Computed values

- monoclinic HfO2 (P21/c), Si on Hf's site next to interstitial Li, charge 0, spin 1/2, about C1 symmetry, nucleus: Hf with 7 O at 2.04 to 2.24 Å, 3.37 Å from the atom with the most spin: HSE06 (remark: this charge is never the stable one; the isotropic part lacks core polarization) ¹⁷⁷Hf isotropic hyperfine parameter a_iso 13.0 MHz, axial part (A∥ − A_iso)/2 of the ¹⁷⁷Hf hyperfine tensor 0.97 MHz